Calculated properties

monoclinic InSbS (C2/m, no. 12) by r2SCAN+D3(BJ) -> volume 29.6 Å³ per atom
cubic Hf3As4 (I-43d, no. 220) by HSE -> volume 19.0 Å³ per atom
triclinic ordered RuAl0.75In2.25 (P1, no. 1) by r²SCAN -> volume 21.0 Å³ per atom
Ni4AgAl5 (P4/mmm) by AM05 -> volume 12.5 Å³ per atom
orthorhombic NbW (Cmmm, no. 65) by rMS-RPBEl -> volume 16.6 Å³ per atom
rhombohedral BeCd2ZnTe4 (R3m, no. 160) by r²SCAN -> volume 30.3 Å³ per atom
orthorhombic CoSi (Pnma, no. 62), uniaxial [010] strain of -0.5% by DFT-LDA -> volume 11.0 Å³ per atom
tetragonal Sc2HfGa (P4/mmm, no. 123) by GGA-PBEsol -> volume 20.3 Å³ per atom